Simulation summary

At the DFT-PBEsol level, TaNb₄N₅ (P6̄m2) shows a density of states within about 0.4 eV of the Fermi level of 0.115 states/eV per atom. At the DFT-PBE level, Sn substituting for Mo in MoRuN2 (P63/mmc) (12.5% Sn) shows a density of states within about 0.4 eV of the Fermi level of 0.754 states/eV per atom. According to r2SCAN+D3(BJ), a neutral antimony vacancy defect (next to 1 Al and 3 Ga) in InGa₃Al₂Sb₆ (P3m1) (36-atom supercell, elemental reference states) (remark: doubtful: it includes the strain energy of another functional's geometry) has a formation energy of 3.35 eV. At the DFT-r2SCAN level, Se substituting for I in a sheet of ZnI2 (1 in 24) shows a lattice constant a of 4.148 Å, a height between the outermost atoms of 3.507 Å, a mean distance from the doped site to its 2 nearest neighbours of 2.409 Å and a change in area per atom of -1.316 %.